Computed values

* Ca2BaSbN(11-26) (No. 194): DFT-r2SCAN surface energy 0.85 J m-2
* W3O13P2 (No. 189): DFT-PBEsol min. plasma freq. over all directions 0.54 eV, largest plasma energy ħω_p along any direction 4.71 eV, root-mean-square band velocity at E_F 5.09 10⁵ m/s, ρ_0λ 39.5 10⁻¹⁶ Ω m², (ρλ)_min (best transport axis) 14.6 10⁻¹⁶ Ω m², ρλ along the worst axis 259.8 10⁻¹⁶ Ω m²
* V3Ca5O13 (No. 176): DFT-r2SCAN heat of formation -3.02 eV per atom
* InTb2Ge2(211) (No. 127): DFT-r2SCAN surface energy 0.92 J m-2